{"formula": "Mo3Se4S2", "sg": "P3m1, #156", "case": "S monovacancy, Wyckoff 1b, x = 1/3, y = 2/3, z = 0.27, at the chemical potential limit most favourable to the defect", "xc": "r2SCAN+rVV10 with HSE06 band edges", "formation energy at the VBM for charge state 0 [eV]": 1.92, "formation energy at the VBM for charge state -1 [eV]": 2.63, "formation energy at the VBM for charge state -2 [eV]": 4.11}
{"formula": "ZnAsF5", "sg": "C2/c", "case": "F vacancy, site 8f at 0.22 0.42 0.46, in the growth that favours it most", "xc": "r2SCAN with HSE06 band edges", "remark": "further charges may be stable", "formation energy at the VBM for charge state +1 [eV]": -2.88}
{"formula": "AlInAg2O4", "sg": "P-3m1, #164", "case": "F atom occupying an O lattice site, Wyckoff position 2d (1/3, 2/3, 0.09), in equilibrium with the host's decomposition products", "xc": "r2SCAN with HSE06 band edges", "formation energy at the VBM for charge state +1 [eV]": -0.12, "formation energy at the VBM for charge state 0 [eV]": 1.87}
{"formula": "defect chalcopyrite Al2CdTe4", "case": "Te on the Al site, 2b site (0, 0, 0.5), under growth conditions most favorable to the defect", "xc": "r2SCAN+rVV10 with HSE06 band edges", "formation energy at the VBM for charge state -3 [eV]": 7.28}
{"formula": "MoMgTeO6", "sg": "P2_12_12, #18", "case": "O monovacancy, 4c position, (x, y, z) = (0.15, 0.28, 0.57), growth chemical potentials minimizing the defect's E_form", "xc": "r2SCAN+rVV10 with HSE06 band edges", "remark": "further charges may be stable", "formation energy at the VBM for charge state +2 [eV]": -2.92, "formation energy at the VBM for charge state +1 [eV]": -0.19, "formation energy at the VBM for charge state 0 [eV]": 3.25, "formation energy at the VBM for charge state -1 [eV]": 6.80, "formation energy at the VBM for charge state -2 [eV]": 9.83}
{"formula": "lithiowodginite (Ta3LiO8)", "case": "Li on the Ta site, 8f site at (0.24, 0.09, 0.75), most favorable growth conditions for the defect", "xc": "r2SCAN with HSE06 band edges", "formation energy at the VBM for charge state -3 [eV]": 11.60, "formation energy at the VBM for charge state -4 [eV]": 13.40}
{"formula": "RbNa2TmF6", "sg": "R3", "case": "O on F's site, site 9b at 0.01 0.34 0.13, in the growth that favours it most", "xc": "r2SCAN with HSE06 band edges", "formation energy at the VBM for charge state +2 [eV]": -0.90, "formation energy at the VBM for charge state +1 [eV]": 0.05, "formation energy at the VBM for charge state 0 [eV]": 1.76, "formation energy at the VBM for charge state -1 [eV]": 6.53}
{"formula": "AlCdAgTe3", "sg": "Cm, #8", "case": "Al monovacancy, under the most favorable growth conditions for the defect", "xc": "r2SCAN+rVV10 with HSE06 band edges", "remark": "further charges may be stable", "formation energy at the VBM for charge state +2 [eV]": 2.35, "formation energy at the VBM for charge state +1 [eV]": 1.84, "formation energy at the VBM for charge state 0 [eV]": 1.87, "formation energy at the VBM for charge state -1 [eV]": 1.89, "formation energy at the VBM for charge state -2 [eV]": 2.26, "formation energy at the VBM for charge state -3 [eV]": 3.19}